[r2SCAN+U] Pb2NiPuO8 in Cmmm: absolute value of the spin moment μ_S at the Ni site (SOC included) = 1.70 μ_B, absolute value of the spin moment μ_S at the Pu site (SOC included) = 1.95 μ_B
[DFT-r2SCAN] Cs2KPuO5 in Immm: absolute value of the spin moment μ_S at the Pu site (SOC included) = 1.03 μ_B
[DFT-r2SCAN] LiPuS2 in R-3m: absolute value of the spin moment μ_S at the Pu site (SOC included) = 4.54 μ_B, net spin moment with SOC = 4.85 μB per formula unit
[r2SCAN+U] Cd2MnNpO6 in R-3: absolute value of the spin moment μ_S at the Mn site (SOC included) = 4.11 μ_B, absolute value of the spin moment μ_S at the Np site (SOC included) = 1.23 μ_B, net spin moment with SOC = 5.93 μB per formula unit